First-principles data

We ran r2SCAN meta-GGA on CoTl2F5 (P4/mmm, No. 123) and found that its density is 6.45 g/cc and its energy above the convex hull of competing phases is 35 meV per atom.

We ran GGA-PBEsol on La2HgC2 (I4/mmm) and found that its density is 8.27 g/cc, its energy above the convex hull of competing phases is 376 meV per atom and its N(EF) is 0.41 per eV per atom.

We ran r2SCAN+rVV10 on As2TeS2 (C2/m, No. 12) and found that its density is 4.60 g/cc, its energy above the convex hull of competing phases is 45 meV per atom and its cohesive energy of the solid is 3.03 eV/atom.

We ran r2SCAN meta-GGA on SnAu8S6 (Pna21, No. 33) and found that its density is 8.45 g/cc, its energy above the convex hull of competing phases is 98 meV per atom and its cohesive energy of the solid is 3.31 eV/atom.

When Ruddlesden-Popper Sr3Cr2O7 (I4/mmm) is calculated with r2SCAN meta-GGA, the density is 5.47 g/cc, the energy above the convex hull of competing phases is 10 meV per atom, the cohesive energy of the solid is 5.44 eV/atom and the N(EF) is 0.41 per eV per atom.

We ran r2SCAN meta-GGA on ReW3Ta6 (P21/m, No. 11) and found that its density is 17.94 g/cc, its energy above the convex hull of competing phases is 23 meV per atom, its cohesive energy of the solid is 8.08 eV/atom and its N(EF) is 0.74 per eV per atom.

When Na3Cu2FeO6 (C2/m) is calculated with r2SCAN+U, the density is 4.57 g/cc and the energy above the convex hull of competing phases is 58 meV per atom.

When LaAsP4 (P21/m, No. 11) is calculated with r2SCAN+rVV10, the density is 4.12 g/cc, the energy above the convex hull of competing phases is 9 meV per atom and the cohesive energy of the solid is 4.25 eV/atom.

When Lu3AlO6 (R-3) is calculated with r2SCAN meta-GGA, the density is 8.71 g/cc, the energy above the convex hull of competing phases is 33 meV per atom and the cohesive energy of the solid is 7.07 eV/atom.

When CdNi (Fd-3m, No. 227) is calculated with r2SCAN meta-GGA, the density is 9.33 g/cc, the energy above the convex hull of competing phases is 15 meV per atom, the cohesive energy of the solid is 2.87 eV/atom and the N(EF) is 0.60 per eV per atom.

We ran r2SCAN+rVV10 on NaNd(CO3)2 (Pmc21) and found that its density is 4.21 g/cc and its energy above the convex hull of competing phases is -45 meV per atom.

We ran GGA-PBEsol on Ti7Sn3H2 (Cmmm) and found that its density is 6.48 g/cc, its energy above the convex hull of competing phases is 1 meV per atom and its N(EF) is 0.77 per eV per atom.